At the rVV10 level, triclinic C26H8Cl2F14N2O4 (space group P-1, #2) shows a V/N of 11.1 A^3/atom. According to r²SCAN, trigonal In3 O2 Y9 (space group P-3m1, #164) (applied [11-20]–[1-100] shear of +1.8%) has a density of electronic states g(E) within roughly 0.4 eV on either side of the Fermi level of 0.791 states/eV per atom, a total energy per atom referenced to zero strain of 0.989 meV per atom and a shear component of the stress tensor of 0.751 GPa. According to GLLB-SC, rhombohedral Rh4 S3 Sb4 Se1 (space group R3, #146) (biaxially strained by -1.5% in the (0001) plane) has a hole effective mass (harmonic mean over directions) of 0.347 m0. At the LDA level, Ni3Co (space group P63/mmc) shows a V/N of 10.1 A^3/atom.